r2SCAN gives a monolayer of NbOBr₂ isostructural with NbOI₂ (at +4% biaxial strain, relaxed from a polar start) (remark: the same calculation in r2SCAN+rVV10 missed its lab check) a polar displacement of the metals along the metal-oxygen chain axis of 0.248 Å.